Computed values

Ni4MgSc in F-43m, no. 216 by r2SCAN meta-GGA => optical reflectivity R at 450 nm 46 %, optical reflectivity R at 550 nm 59 %, optical reflectivity R at 633 nm 67 %, optical reflectivity R at 650 nm 69 %
TiRhPdSe4 in Cm, no. 8 by r2SCAN meta-GGA => optical reflectivity R at 450 nm 41 %, optical reflectivity R at 550 nm 48 %, optical reflectivity R at 633 nm 47 %, optical reflectivity R at 650 nm 49 %
Ru4NiY5 in P4/mmm, no. 123 by r2SCAN meta-GGA => optical reflectivity R at 450 nm 38 %, optical reflectivity R at 550 nm 43 %, optical reflectivity R at 633 nm 52 %, optical reflectivity R at 650 nm 54 %
La2Ni3Sb4 in P-4m2 by r2SCAN meta-GGA => optical reflectivity R at 450 nm 43 %, optical reflectivity R at 550 nm 45 %, optical reflectivity R at 633 nm 48 %, optical reflectivity R at 650 nm 48 %
Fe4SrP12 skutterudite by r2SCAN meta-GGA => optical reflectivity R at 450 nm 46 %, optical reflectivity R at 550 nm 44 %, optical reflectivity R at 633 nm 40 %, optical reflectivity R at 650 nm 40 %
ScMn2Al4 in I4/mmm by r2SCAN meta-GGA => optical reflectivity R at 450 nm 46 %, optical reflectivity R at 550 nm 48 %, optical reflectivity R at 633 nm 48 %, optical reflectivity R at 650 nm 48 %
Sc3AlN2 in P63/mmc by r2SCAN meta-GGA => optical reflectivity R at 450 nm 33 %, optical reflectivity R at 550 nm 43 %, optical reflectivity R at 633 nm 50 %, optical reflectivity R at 650 nm 48 %
Ir2V4CN in P-3m1, no. 164 by r2SCAN meta-GGA => optical reflectivity R at 450 nm 64 %, optical reflectivity R at 550 nm 68 %, optical reflectivity R at 633 nm 67 %, optical reflectivity R at 650 nm 66 %
IrSc2Si2 in P4/mbm, no. 127 by r2SCAN meta-GGA => optical reflectivity R at 450 nm 44 %, optical reflectivity R at 550 nm 44 %, optical reflectivity R at 633 nm 44 %, optical reflectivity R at 650 nm 44 %
Zr3IrAu2Al3 in P-62m by r2SCAN meta-GGA => optical reflectivity R at 450 nm 49 %, optical reflectivity R at 550 nm 51 %, optical reflectivity R at 633 nm 49 %, optical reflectivity R at 650 nm 49 %
Ti6Ga2C in P4/mmm by r2SCAN meta-GGA => optical reflectivity R at 450 nm 51 %, optical reflectivity R at 550 nm 53 %, optical reflectivity R at 633 nm 51 %, optical reflectivity R at 650 nm 50 %
MgPd15Sb4 in P4/mmm by r2SCAN meta-GGA => optical reflectivity R at 450 nm 63 %, optical reflectivity R at 550 nm 65 %, optical reflectivity R at 633 nm 64 %, optical reflectivity R at 650 nm 64 %
CuY2La in P4mm, no. 99 by r2SCAN meta-GGA => optical reflectivity R at 450 nm 49 %, optical reflectivity R at 550 nm 53 %, optical reflectivity R at 633 nm 57 %, optical reflectivity R at 650 nm 58 %
Y2NbRu5B2 in P4/mbm by r2SCAN meta-GGA => optical reflectivity R at 450 nm 55 %, optical reflectivity R at 550 nm 52 %, optical reflectivity R at 633 nm 48 %, optical reflectivity R at 650 nm 47 %
TiRhIrGa in F-43m by r2SCAN meta-GGA => optical reflectivity R at 450 nm 43 %, optical reflectivity R at 550 nm 49 %, optical reflectivity R at 633 nm 50 %, optical reflectivity R at 650 nm 50 %
Ga2In6Sr in P4/mmm, no. 123 by r2SCAN meta-GGA => optical reflectivity R at 450 nm 76 %, optical reflectivity R at 550 nm 79 %, optical reflectivity R at 633 nm 80 %, optical reflectivity R at 650 nm 80 %
ThBi2Ba3O9 in P-3m1, no. 164 by r2SCAN meta-GGA => optical reflectivity R at 450 nm 16 %, optical reflectivity R at 550 nm 11 %, optical reflectivity R at 633 nm 8 %, optical reflectivity R at 650 nm 9 %
V2TiB6 in P6/mmm, no. 191 by r2SCAN meta-GGA => optical reflectivity R at 450 nm 51 %, optical reflectivity R at 550 nm 52 %, optical reflectivity R at 633 nm 52 %, optical reflectivity R at 650 nm 52 %
CaY6Te8 in Fm-3m by r2SCAN+rVV10 => optical reflectivity R at 450 nm 29 %, optical reflectivity R at 550 nm 16 %, optical reflectivity R at 633 nm 10 %, optical reflectivity R at 650 nm 10 %
Ni4ScSb in F-43m, no. 216 by r2SCAN meta-GGA => optical reflectivity R at 450 nm 64 %, optical reflectivity R at 550 nm 63 %, optical reflectivity R at 633 nm 60 %, optical reflectivity R at 650 nm 59 %
La8Sb4AsSe3 in R-3m, no. 166 by r2SCAN+rVV10 => optical reflectivity R at 450 nm 33 %, optical reflectivity R at 550 nm 31 %, optical reflectivity R at 633 nm 31 %, optical reflectivity R at 650 nm 30 %
CoNi8 in I4/mmm by r2SCAN meta-GGA => optical reflectivity R at 450 nm 70 %, optical reflectivity R at 550 nm 68 %, optical reflectivity R at 633 nm 69 %, optical reflectivity R at 650 nm 69 %
Ru2ScGe in P4/mmm, no. 123 by r2SCAN meta-GGA => optical reflectivity R at 450 nm 42 %, optical reflectivity R at 550 nm 44 %, optical reflectivity R at 633 nm 41 %, optical reflectivity R at 650 nm 41 %
GaInSr in Imm2, no. 44 by r2SCAN meta-GGA => optical reflectivity R at 450 nm 63 %, optical reflectivity R at 550 nm 62 %, optical reflectivity R at 633 nm 56 %, optical reflectivity R at 650 nm 56 %
IrHf2N2 in I4/mmm, no. 139 by r2SCAN meta-GGA => optical reflectivity R at 450 nm 30 %, optical reflectivity R at 550 nm 30 %, optical reflectivity R at 633 nm 36 %, optical reflectivity R at 650 nm 37 %
Zn2Ir4FeZr in P4/mmm, no. 123 by r2SCAN meta-GGA => optical reflectivity R at 450 nm 56 %, optical reflectivity R at 550 nm 55 %, optical reflectivity R at 633 nm 54 %, optical reflectivity R at 650 nm 55 %
CoNbTa in Fmmm, no. 69 by r2SCAN meta-GGA => optical reflectivity R at 450 nm 57 %, optical reflectivity R at 550 nm 59 %, optical reflectivity R at 633 nm 62 %, optical reflectivity R at 650 nm 62 %
BiY4Se3 in Cmmm, no. 65 by r2SCAN+rVV10 => optical reflectivity R at 450 nm 27 %, optical reflectivity R at 550 nm 24 %, optical reflectivity R at 633 nm 31 %, optical reflectivity R at 650 nm 32 %
Sn2Ir2Ba in P4/nmm, no. 129 by r2SCAN meta-GGA => optical reflectivity R at 450 nm 48 %, optical reflectivity R at 550 nm 54 %, optical reflectivity R at 633 nm 49 %, optical reflectivity R at 650 nm 50 %
LaMg4Zn8 in I4/mmm by r2SCAN meta-GGA => optical reflectivity R at 450 nm 74 %, optical reflectivity R at 550 nm 76 %, optical reflectivity R at 633 nm 74 %, optical reflectivity R at 650 nm 74 %
Zn4La2GeSi3 in P-4m2, no. 115 by r2SCAN meta-GGA => optical reflectivity R at 450 nm 58 %, optical reflectivity R at 550 nm 58 %, optical reflectivity R at 633 nm 59 %, optical reflectivity R at 650 nm 59 %
Mn5Si in P4/mmm by r2SCAN meta-GGA => optical reflectivity R at 450 nm 47 %, optical reflectivity R at 550 nm 50 %, optical reflectivity R at 633 nm 50 %, optical reflectivity R at 650 nm 51 %